DFT-r2SCAN gives I2 Ni3 O12 (P-3) a net moment of 0.00 μB per atom.
DFT-PBEsol gives Cu1 Ge6 La2 Pd1 (P4mm) a net moment of 0.00 μB per atom.
HSE06+D3 gives Cd2 Cl7 Na3 (R-3m) a net moment of 0.00 μB per atom.
HSE06+D3 predicts that Br6 Ge1 Rb2 (Fm-3m) has a net moment of 0.00 μB per atom.